Computed values

* 4H-SiC [P63mc], Gd on Si's site, 4H polytype, quasi-cubic (k) Si site, charge -1: PBEsol (partly with r2SCAN force constants) + T-matrix (remark: not checked against measurements; the defect's scattering is probably a little low; a charged defect's resonance can depend on the cell's size; from a small supercell, whose images affect the defect strongly) lowest phonon scattering resonance frequency (sharp or broad) from phase-shift analysis 2.9 THz